Simulation summary

compound, system, method, remark, activation energy of the vacancy hop relative to Ti's own (barrier difference less binding) [eV]
Re on Ti's site in amorphous Ti42Si8N50, mean over sites, PBEsol on r²SCAN geometries, not checked against measurements; a learned potential made the glass; the electronic state varies in some hops; other atoms move most in some hops; sites were chosen for an easy hop of the host's atom, 0.42
substitutional copper on an titanium site in a-TiSi, mean over sites, DFT-r2SCAN, not checked against measurements; a learned potential made the glass; other atoms move most in some hops; some hops differ from the host atom's; sites were chosen for an easy hop of the host's atom, -0.58